DFT results

Calculations on the reaction Hf(OtBu)4 → C16H35HfO4* + H* (by C-H scission; Hf(OtBu)4 = tetrakis(tert-butoxo)hafnium) at a full inhibitor layer of 3-hexyne (bound by hexyne → C6H9* + ½ H2; 3.2 per nm²), less one molecule per cell, on clean Ru(0001) (1.57 nm² cell, gas at 10 Pa) with transition-state theory on rev-vdW-DF2//r2SCAN+rVV10 (remark: not checked against measurements; with estimated vibrations) yield an Arrhenius activation energy of the reaction from the adsorbed state at 250 °C of 1.38 eV, a log10 of the first-order rate constant for reaction of the adsorbed species, in s⁻¹, at 250 °C of -1.9, a log10 of the back-reaction rate constant in s⁻¹ at 250 °C of 5.6 and a decadic logarithm of the reaction probability per incident molecule at 250 °C of -16.8.
With harmonic transition-state theory on optB88-vdW//rev-vdW-DF2, we obtain for Al(C2H5)3I* → Al(C2H5)2I* + C2H5* on Al-terminated Al3Ti(110) (remark: the same calculation in rev-vdW-DF2 missed its lab check on barriers; the saddle is mainly another motion than the bond's breaking) a log10 k_fwd (s⁻¹) at 200 °C of 9.8, a log10 k_fwd (s⁻¹) at 300 °C of 10.4, a log10 k_fwd (s⁻¹) at 400 °C of 10.8 and a log10 of the site-normalized backward rate constant in s⁻¹ at unit coverages, 300 °C of 7.8.
With transition-state theory on HSE06-D3(BJ)//r2SCAN+rVV10, we obtain for (ethylcyclopentadienyl)(pyrrolyl)ruthenium adsorbed on amorphous SiO2 surface bearing 4.1 OH groups per nm² (1.45 nm² cell) (remark: not checked against measurements; one patch of a glass that a learned potential made; the slab has a lower form) an Arrhenius E_des for intact molecular desorption at 250 °C of 1.54 eV, a lg(k_des/s⁻¹), molecular desorption, T = 150 °C of 0.4, a lg(k_des/s⁻¹), molecular desorption, T = 250 °C of 3.9, a lg(k_des/s⁻¹), molecular desorption, T = 350 °C of 6.3 and a lg(k_des/s⁻¹), molecular desorption, T = 450 °C of 8.0.
With r²SCAN, we obtain for CaCu4Al8 (I4/mmm) (r2SCAN structure) a ρ₀λ product along a (constant mean free path approximation) of 18.7 ×10⁻¹⁶ Ω m², a ρλ along the c axis at constant λ of 19.1 ×10⁻¹⁶ Ω m² and a ρ0λ from the directionally averaged conductivity in the constant-mean-free-path approximation of 18.8 ×10⁻¹⁶ Ω m².